DFT results

| Formula | Case | Theory | Remark | Bond length averaged over the stretching bonds [Å] | Cartesian interatomic force constant along the bond [eV/Å²] |
|---|---|---|---|---|---|
| a-SiO₂ surface at a coverage of 4.1 OH/nm² | band of the Si-O stretch of OH bonded to Hf and Si (one mode per cell) at the reacting site after the step O-H* + O-Hf(OH)3* → (O)2Hf(OH)2* + H2O (earlier: HfCl4 binds at O-H and loses Cl as HCl, then H2O replaces the grafted group's Cl with OH, releasing HCl (three times)), cell covering 1.5 square nanometres | r2SCAN+rVV10 | one small patch, and a learned potential made the glass; the product may have lower forms | 1.661 | 20.5 |